Calculated properties

With rev-vdW-DF2, we obtain for the elementary step cyclo[CH$_{2}$CH$_{2}$CH$_{2}$CH$_{2}$CH$_{2}$]_ads → cyclo[CH$_{2}$CH$_{2}$CH$_{2}$CH$_{2}$CH]_ads + H_ads at the Al-terminated NiAl(100) surface (remark: not checked against measurements) a reaction energy for separately adsorbed reactants and products of -0.62 eV.
With r²SCAN+rVV10//rev-vdW-DF2, we obtain for the reaction CH2C(CH2)NC* → CH2CCH2* + CN* on Ni/Si-terminated NiSi(111) (remark: not checked against measurements) a reaction energy for separately adsorbed reactants and products of -0.51 eV.
With RPBE//rev-vdW-DF2, we obtain for the step from cyclo[C(CH$_{3}$)CH(O)CHCHCH]* and O* (initial state) to cyclo[C(CH$_{3}$)CH(O)CHCCH]* and OH* (final state) on the Ir(100) facet (remark: not checked against measurements) a reaction energy for separately adsorbed reactants and products of 0.28 eV.
Calculations on the reaction NH* → H* + N* on Rh(100) with RPBE//rev-vdW-DF2 (remark: not checked against measurements) yield a reaction energy for separately adsorbed reactants and products of 0.20 eV.
With r²SCAN+rVV10//rev-vdW-DF2, we obtain for the reaction Hf(N(CH3)2)3(Cp)* + H* → Hf(N(CH3)2)2(Cp)* + HN(CH3)2* on Hf/N-terminated HfN(100) (remark: this method puts whole depositions too far uphill) a reaction energy for separately adsorbed reactants and products of -0.29 eV.
Calculations on the reaction O-H* + O-AlMe2* → (O)2AlMe* + CH4 (later ligand exchange; following O-H* + AlMe3 → O-AlMe2* + CH4; the grafted Al is bonded to two O and one OH of the surface) on hydroxylated monoclinic HfO2(001), with 7.6 bridging OH per nm² (1.06 nm² cell) with RPBE//r²SCAN+rVV10 (remark: not checked against measurements) yield a ΔE$_{r}$ (to separated products, best site found) of -1.63 eV.
With rev-vdW-DF2//r²SCAN+rVV10, we obtain for the etch step (*Ge)2GeBr2 + Br2(g) → (*Ge)GeBr3 + *GeBr (Br2 breaking the Ge-Ge back bond; once the site has reacted with 1 HBr) on hydrogen-passivated Ge(100)-2×1 surface with one hydrogen atom on each dimer atom (1.28 nm² surface cell) (remark: not checked against measurements) a ΔE (separated reactants → product) of -1.19 eV and a reaction energy ΔE at the best site identified (product minus isolated reactants) of -1.34 eV.
With optB88-vdW//rev-vdW-DF2, we obtain for the bond-breaking step CH$_{3}$OH* → CH$_{2}$OH* + H* on iodine-precovered molybdenum (321), 6.3 I nm⁻² (surface cell area 1.11 nm²) (remark: not checked against measurements) a reaction energy for separately adsorbed reactants and products of 0.09 eV.